Calculated properties

r²SCAN+rVV10 run on BiRuTaO7 (bismuth ruthenium tantalum oxide) [P21] finished: average volume per atom = 12.3 Å3/atom
r2SCAN meta-GGA run on intermetallic Zr8Cu15 [P21], spin-unpolarized finished: average volume per atom = 15.5 Å3/atom
r2SCAN meta-GGA run on CoPdGe [Cmcm], no spin finished: average volume per atom = 13.3 Å3/atom
r2SCAN meta-GGA run on CuCrO4 (copper chromium oxide) [Cmcm] finished: average volume per atom = 11.6 Å3/atom
r²SCAN+rVV10 run on Mn5S8 [C2/m] finished: average volume per atom = 17.8 Å3/atom
r²SCAN+U run on LiCuV2O6 [P-1] finished: average volume per atom = 11.3 Å3/atom
r²SCAN+rVV10 run on GaSn3As5 [P3m1] finished: average volume per atom = 26.1 Å3/atom
r²SCAN+rVV10 run on Au2SbO3 [P-1] finished: average volume per atom = 13.5 Å3/atom
GGA-PBEsol run on intermetallic TiNb2Fe4Al [P4/mmm] finished: average volume per atom = 12.9 Å3/atom
r²SCAN+rVV10 run on Ga2TaSe5 [C2] finished: average volume per atom = 24.3 Å3/atom
r2SCAN meta-GGA run on Ag3Sn6As [P21/m] finished: average volume per atom = 29.2 Å3/atom
r2SCAN meta-GGA run on Bi2CoO4 (bismuth cobalt oxide) [Fddd] finished: average volume per atom = 15.2 Å3/atom